First-principles data

* La2Mn2O3Te2 (No. 71): r2SCAN volume 20.1 Å³ per atom
* Sr2AgAuPSb (No. 8): HSE12s volume 26.0 Å³ per atom
* PbGe2Si2 (No. 160): PET-OMAD-S (machine-learned potential) volume 24.7 Å³ per atom
* Sc2ZrAuCu2Al3 (No. 38): PBEsol volume 17.0 Å³ per atom